DFT results

We ran r2SCAN on Sr$_5$Zn$_4$In in No. 123 and found that its wavelength at the reflectance minimum is 740 nm and its reflectance at the local minimum of the reflection spectrum is 59 %. When AcAu$_2$In$_2$ in No. 139 is calculated with r2SCAN, the wavelength at the reflectance minimum is 510 nm and the reflectance at the local minimum of the reflection spectrum is 49 %. We ran r2SCAN on Sr2PdAu3 in Pmm2 and found that its wavelength at the reflectance minimum is 460 nm and its reflectance at the local minimum of the reflection spectrum is 37 %. When SrLa$_2$YSe$_4$ in No. 10 is calculated with r2SCAN+rVV10, the wavelength at the reflectance minimum is 450 nm and the reflectance at the local minimum of the reflection spectrum is 6 %. We ran r2SCAN on Ti$_2$CTe in No. 160 and found that its wavelength at the reflectance minimum is 400 nm and its reflectance at the local minimum of the reflection spectrum is 40 %. We ran r2SCAN on Ca$_2$RhPtZn in No. 44 and found that its wavelength at the reflectance minimum is 440 nm and its reflectance at the local minimum of the reflection spectrum is 43 %. When La$_2$GaSi in No. 38 is calculated with r2SCAN, the wavelength at the reflectance minimum is 610 nm and the reflectance at the local minimum of the reflection spectrum is 46 %. We ran r2SCAN+rVV10 on RhV2S6 in C2/m and found that its wavelength at the reflectance minimum is 580 nm and its reflectance at the local minimum of the reflection spectrum is 38 %. We ran r2SCAN on Sc$_5$SeS$_5$ in No. 12 and found that its wavelength at the reflectance minimum is 560 nm and its reflectance at the local minimum of the reflection spectrum is 6 %. We ran r2SCAN on FeAl$_3$Si$_2$ in No. 108 and found that its wavelength at the reflectance minimum is 510 nm and its reflectance at the local minimum of the reflection spectrum is 50 %. When Sc$_5$Ir$_6$Ga in No. 71 is calculated with r2SCAN, the wavelength at the reflectance minimum is 400 nm and the reflectance at the local minimum of the reflection spectrum is 33 %. When CaPdBi$_2$ in No. 63 is calculated with r2SCAN+rVV10, the wavelength at the reflectance minimum is 390 nm and the reflectance at the local minimum of the reflection spectrum is 44 %. When KAuSn$_3$ in No. 107 is calculated with r2SCAN, the wavelength at the reflectance minimum is 600 nm and the reflectance at the local minimum of the reflection spectrum is 47 %. When Ag12In3Sn in P4/mmm is calculated with r2SCAN, the wavelength at the reflectance minimum is 440 nm and the reflectance at the local minimum of the reflection spectrum is 62 %. When NiPt$_3$Al$_4$ in No. 146 is calculated with r2SCAN, the wavelength at the reflectance minimum is 540 nm and the reflectance at the local minimum of the reflection spectrum is 44 %. When CaRh$_3$SnSi in No. 187 is calculated with r2SCAN, the wavelength at the reflectance minimum is 690 nm and the reflectance at the local minimum of the reflection spectrum is 63 %.